Computed values

Y4Ge3 (I-43d)
functional: r²SCAN
width of the hyperbolic range of photon energy: 0.00 eV
chroma C*: 8
lightness L*: 73.4
redness a*: -1
yellowness b*: 8
share of sunlight that a flat surface absorbs: 51 %

BaRh$_2$Ga$_2$ (I4/mmm)
functional: r²SCAN
width of the hyperbolic range of photon energy: 0.00 eV
chroma C*: 5
lightness L*: 76
redness a*: 5
yellowness b*: -1
least plasma energy over polarisations: 2.74 eV

PdPt$_8$ (I4/mmm)
functional: r²SCAN
width of the hyperbolic range of photon energy: 0.00 eV
chroma C*: 4
lightness L*: 90
redness a*: -1
yellowness b*: 4
least plasma energy over polarisations: 7.68 eV

LaBiSb (P4/nmm)
functional: r2SCAN+rVV10
width of the hyperbolic range of photon energy: 0.00 eV
chroma C*: 4
lightness L*: 78
redness a*: -3
yellowness b*: 3
least plasma energy over polarisations: 4.34 eV

Ti$_3$MoNi (Cmcm)
functional: r²SCAN
width of the hyperbolic range of photon energy: 0.00 eV
chroma C*: 2
lightness L*: 82
redness a*: 2
yellowness b*: 1
least plasma energy over polarisations: 2.01 eV

Ca$_2$Ni$_2$Cu (Immm)
functional: r²SCAN
width of the hyperbolic range of photon energy: 0.00 eV
chroma C*: 1
lightness L*: 76
redness a*: 1
yellowness b*: -1
least plasma energy over polarisations: 3.41 eV

La$_3$AlC$_3$ (Pnma)
functional: r²SCAN
width of the hyperbolic range of photon energy: 0.00 eV
chroma C*: 1
lightness L*: 72
redness a*: 0.00
yellowness b*: 1
share of sunlight that a flat surface absorbs: 56 %

HfMoAl (Amm2)
functional: r²SCAN
width of the hyperbolic range of photon energy: 0.00 eV
chroma C*: 3
lightness L*: 80.8
redness a*: 1
yellowness b*: 2
least plasma energy over polarisations: 2.28 eV

Ti2Mo4Si5 (Ibam)
functional: r²SCAN
width of the hyperbolic range of photon energy: 0.00 eV
chroma C*: 2
lightness L*: 76.5
redness a*: 2
yellowness b*: 1
least plasma energy over polarisations: 1.73 eV

HfCoGe (Pnma)
functional: r²SCAN
width of the hyperbolic range of photon energy: 0.00 eV
chroma C*: 5
lightness L*: 75
redness a*: -1
yellowness b*: 5
least plasma energy over polarisations: 1.68 eV

Pd$_3$Ag$_5$ (Cmmm)
functional: r²SCAN
width of the hyperbolic range of photon energy: 0.00 eV
chroma C*: 5
lightness L*: 78
redness a*: 2
yellowness b*: 4
least plasma energy over polarisations: 6.64 eV

BiSb$_2$Te$_3$ (P$\bar{3}$m1)
functional: r2SCAN+rVV10
width of the hyperbolic range of photon energy: 0.00 eV
chroma C*: 2
lightness L*: 88
redness a*: 0.00
yellowness b*: -2
share of sunlight that a flat surface absorbs: 34 %

Sc$_6$CN$_2$ (C2/m)
functional: r²SCAN
width of the hyperbolic range of photon energy: 0.00 eV
chroma C*: 16
lightness L*: 65
redness a*: 9
yellowness b*: 14
least plasma energy over polarisations: 1.45 eV

Ta$_2$Te (P4/nmm)
functional: r2SCAN+rVV10
width of the hyperbolic range of photon energy: 0.00 eV
chroma C*: 5
lightness L*: 76
redness a*: 2
yellowness b*: 5
least plasma energy over polarisations: 1.69 eV

TaW$_8$ (I4/mmm)
functional: r²SCAN
width of the hyperbolic range of photon energy: 0.00 eV
chroma C*: 3
lightness L*: 79
redness a*: 1
yellowness b*: 3
least plasma energy over polarisations: 6.53 eV

In$_3$Te$_2$Se$_2$ (R$\bar{3}$m)
functional: r2SCAN+rVV10
width of the hyperbolic range of photon energy: 0.58 eV
chroma C*: 5
lightness L*: 65
redness a*: 2
yellowness b*: -5
least plasma energy over polarisations: 1.34 eV

Ti2CN (R-3m)
functional: r²SCAN
width of the hyperbolic range of photon energy: 0.00 eV
chroma C*: 8
lightness L*: 61
redness a*: 1
yellowness b*: -8
least plasma energy over polarisations: 6.14 eV

In2Sb2Se5 (P-3m1)
functional: r2SCAN+rVV10
width of the hyperbolic range of photon energy: 0.00 eV
chroma C*: 5
lightness L*: 75
redness a*: 5
yellowness b*: 0.0
least plasma energy over polarisations: 1.42 eV

Sb3AsTe2 (C2/c)
functional: r2SCAN+rVV10
width of the hyperbolic range of photon energy: 0.00 eV
chroma C*: 0.0
lightness L*: 95.2
redness a*: 0.00
yellowness b*: 0.0
least plasma energy over polarisations: 7.75 eV

AlB2-type ThAl$_2$
functional: r²SCAN
width of the hyperbolic range of photon energy: 0.00 eV
chroma C*: 4
lightness L*: 80.5
redness a*: 3
yellowness b*: -3
least plasma energy over polarisations: 2.03 eV

Cu$_8$Ge (I4/mmm)
functional: r²SCAN
width of the hyperbolic range of photon energy: 0.00 eV
chroma C*: 12
lightness L*: 86
redness a*: 6
yellowness b*: 11
least plasma energy over polarisations: 6.99 eV

Fe$_3$NiN (Pm$\bar{3}$m)
functional: r²SCAN
width of the hyperbolic range of photon energy: 0.00 eV
chroma C*: 4
lightness L*: 74.5
redness a*: -4
yellowness b*: 0.0
least plasma energy over polarisations: 3.68 eV

TiTa$_2$Nb$_2$ (R$\bar{3}$m)
functional: r²SCAN
width of the hyperbolic range of photon energy: 0.00 eV
chroma C*: 7
lightness L*: 74
redness a*: 7
yellowness b*: -2
least plasma energy over polarisations: 5.10 eV

Ti8C3N4 (R-3m)
functional: r²SCAN
width of the hyperbolic range of photon energy: 0.00 eV
chroma C*: 8
lightness L*: 74
redness a*: 2
yellowness b*: 8
least plasma energy over polarisations: 3.73 eV

Ca$_2$NiAlO$_5$ (Ima2)
functional: r²SCAN
width of the hyperbolic range of photon energy: 0.00 eV
chroma C*: 21
lightness L*: 49
redness a*: 6
yellowness b*: 20
least plasma energy over polarisations: 1.47 eV

WSi (P2$_1$3)
functional: r²SCAN
width of the hyperbolic range of photon energy: 0.00 eV
chroma C*: 9
lightness L*: 67
redness a*: 4
yellowness b*: -8
least plasma energy over polarisations: 4.12 eV

Sc$_4$Zn$_3$Ga (R$\bar{3}$m)
functional: r²SCAN
width of the hyperbolic range of photon energy: 0.00 eV
chroma C*: 3
lightness L*: 77
redness a*: 1
yellowness b*: 3
least plasma energy over polarisations: 3.60 eV

CrTiVTe$_4$ (Cm)
functional: r²SCAN
width of the hyperbolic range of photon energy: 0.00 eV
chroma C*: 3
lightness L*: 66
redness a*: -1
yellowness b*: -3
share of sunlight that a flat surface absorbs: 62 %

NbNiAs$_2$ (Pnma)
functional: r²SCAN
width of the hyperbolic range of photon energy: 0.00 eV
chroma C*: 3
lightness L*: 74.2
redness a*: 1
yellowness b*: 3
least plasma energy over polarisations: 2.34 eV

Li$_6$Sr$_5$ (Cmmm)
functional: r²SCAN
width of the hyperbolic range of photon energy: 0.00 eV
chroma C*: 4
lightness L*: 94
redness a*: 0.00
yellowness b*: 4
least plasma energy over polarisations: 3.52 eV

ThAuSi (P$\bar{6}$m2)
functional: r²SCAN
width of the hyperbolic range of photon energy: 0.00 eV
chroma C*: 3
lightness L*: 73.2
redness a*: -2
yellowness b*: 2
least plasma energy over polarisations: 3.32 eV

MgPd$_2$In$_2$ (P$\bar{3}$m1)
functional: r²SCAN
width of the hyperbolic range of photon energy: 0.00 eV
chroma C*: 10
lightness L*: 71
redness a*: 0.00
yellowness b*: -10
least plasma energy over polarisations: 6.50 eV